First-principles data

formula & system & functional & remark & result \\
\hline
bare r-TiO2(110) (r = rutile) & top Ti atom (originally bonded to 5 O) carrying 3 Me2amd (the surface has 3 H on its O atoms; Me2amd = N,N'-dimethylacetamidinate), 1.15 nm² cell & r2SCAN+rVV10 & a state may be metastable; crowded by its periodic images; sensitive to the slab's thickness & Bader charge q of the titanium atom 2.28 e; summed ligand Bader charge -1.58 e; Ti atom outward displacement 2.67 angstrom; shortest Ti–surface bond length 1.82 angstrom; number of bonds still linking the Ti atom to the surface 2 \\
Ti_Mo in freestanding 1L MoS2 (2H phase, biaxial strain ε = −2%) & - & HSE06 & such sites, shapes and spins missed their lab check & net atomic charge of Ti from Bader analysis, charge state -1 1.68 e; spin magnetic moment per supercell, charge state -2 0.0 Bohr magnetons; nearest-neighbor Ti–S distance in charge state -2 2.38 angstrom; net atomic charge of Ti from Bader analysis, charge state -2 1.67 e \\